{"formula": "B₈P₂As₂BiSb₃", "sg": "Pm, monoclinic", "xc": "revTPSS", "remark": "doubtful: it includes the strain energy of another functional's geometry", "mixing energy relative to B₄PAsSb₂ and B₄PAsBi₂ in the R3m structure [meV atom⁻¹]": 1.267}